La6Zn4AlSn (I4/mmm) was studied in rev-vdW-DF2, where its electronic DOS in a window of about ±0.4 eV centered on the Fermi energy equals 0.898 states/eV per atom.
TaV3C4 (Pm-3m) was studied in HSE06, where its electronic DOS in a window of about ±0.4 eV centered on the Fermi energy equals 0.400 states/eV per atom, its G_Hill equals 253.7 GPa, its isotropic Young's modulus in the Voigt–Reuss–Hill (VRH) scheme equals 609.4 GPa, its frequency of the highest optical mode at Γ in the computed cell equals 791.3 cm-1, its ΔE_mix vs. Fm-3m TaC and Fm-3m VC equals 70.72 meV per atom and its ν (Hill average) equals 0.201.
GaZnZr4 (I422) was studied in HSEsol, where its electronic DOS in a window of about ±0.4 eV centered on the Fermi energy equals 0.612 states/eV per atom.
Within PBEsol, L12 GaFe3 (Pm-3m) is found to have an electronic DOS in a window of about ±0.4 eV centered on the Fermi energy of 0.686 states/eV per atom, a DOS spin polarization near E_F of -12.67 % and a maximum local spin moment of 2.339 μB. Measurements on GaFe3 (Fm-3m) find an ordered moment of 1.5 μB (for Fe, 298 K, site A).
Within LAK, Pt3Ge2 (Cmcm) is found to have an electronic DOS in a window of about ±0.4 eV centered on the Fermi energy of 0.357 states/eV per atom.
Within PBEsol, Ti5ZrC6 (P4/mmm) is found to have an electronic DOS in a window of about ±0.4 eV centered on the Fermi energy of 0.167 states/eV per atom.
Within BEEF-vdW, Zn2Sc (Fd-3m) is found to have an electronic DOS in a window of about ±0.4 eV centered on the Fermi energy of 0.923 states/eV per atom and an energy relative to the P6/mmm phase of 31.52 meV per atom.
AuK2Cl4 (P4/mmm) was studied in MS-PBEl (remark: doubtful: a missing or small moment may come from starting with too little spin, or none), where its electronic DOS in a window of about ±0.4 eV centered on the Fermi energy equals 0.360 states/eV per atom.
Within LDA, Ni4CaO8 (R-3m) is found to have an electronic DOS in a window of about ±0.4 eV centered on the Fermi energy of 0.542 states/eV per atom, a DOS spin polarization near E_F of 25.33 % and a maximum local spin moment of 1.246 μB.
Within BEEF-vdW, Mg6La4CdAg (Fmm2) is found to have an electronic DOS in a window of about ±0.4 eV centered on the Fermi energy of 0.924 states/eV per atom.
W3MoSi8 (P4/mmm) was studied in PBEsol, where its electronic DOS in a window of about ±0.4 eV centered on the Fermi energy equals 0.114 states/eV per atom, its G_Hill equals 195.8 GPa, its isotropic Young's modulus in the Voigt–Reuss–Hill (VRH) scheme equals 457.3 GPa, its second-order elastic constant C11 equals 430.5 GPa, its second-order elastic constant C12 equals 130.5 GPa and its second-order elastic constant C13 equals 99.28 GPa.
PtNiCo2Ca4N4 (Fmmm) was studied in r²SCAN, where its electronic DOS in a window of about ±0.4 eV centered on the Fermi energy equals 0.510 states/eV per atom, its frequency of the highest optical mode at Γ in the computed cell equals 915.5 cm-1 and its ΔE_mix vs. Pmmm Ca2CoNiN2 and Pmmm Ca2CoPtN2 equals -12.19 meV per atom.